formula, case, functional, remark, result
bare Si(111)-(2×2) surface with adatoms, "reaction Si2H6(g) → SiH3* + SiH3* (dissociative adsorption; SiH3 goes to the Si adatom and SiH3 to the Si rest atom) at an adatom and the nearest rest atom (bare Si and bare Si), 1.54 nm² cell", transition-state theory on HSE06-D3(BJ)//r2SCAN+rVV10, r2SCAN+rVV10 missed its lab check on barriers, "log10 of the reaction rate per free site in s⁻¹ from the gas at 1 Torr and 400 °C 2.1; log10 of the reaction rate per free site in s⁻¹ from the gas at 1 Torr and 600 °C 2.2; log10 of the reaction rate per free site in s⁻¹ from the gas at 1 Torr and 800 °C 2.3; log10 of the reaction rate per free site in s⁻¹ from the gas at 1 Torr and 1000 °C 2.4; log10 of the surface reaction rate constant in s⁻¹, starting from the adsorbed state, at 400 °C 7.9; log10 of the surface reaction rate constant in s⁻¹, starting from the adsorbed state, at 600 °C 8.7"
α-cristobalite SiO2(101) with a surface Cl concentration of 4.9 × 10¹⁴ atoms/cm², "etch step (*O)3SiCl + HF(g) → (*O)3SiF + HCl(g) (HF replacing Cl), 1.63 nm² cell", transition-state theory on r2SCAN+rVV10, this method missed its lab check on barriers, "log10 of the reaction rate per free site in s⁻¹ from the gas phase at 1 Torr and 25 °C -14.5; log10 of the reaction rate per free site in s⁻¹ from the gas phase at 1 Torr and 250 °C -7.2; log10 of the reaction rate per free site in s⁻¹ from the gas phase at 1 Torr and 600 °C -3.3; log10 k (k in s⁻¹, reaction from the adsorbed state, 25 °C) -9.5; log10 k (k in s⁻¹, reaction from the adsorbed state, 250 °C) -0.6"